Simulation summary

Formula; Space group; Case; Functional; Remark; Zn 2p core-electron binding energy shift (ΔCEBE) relative to the pristine lattice [eV]
monoclinic InGaZnO4; No. 10; O monovacancy (V_O), Ga and Zn ordered in rows, charge 0, on the O site with 2 Ga at 1.88 to 2.15 Å and 2 Zn at 1.97 Å, atom: Zn with 4 O at 2.01 to 2.28 Å, 1.7 Å from the defect; HSE06 ΔSCF on r2SCAN geometries; such values missed their lab check, which had only other elements; 0.16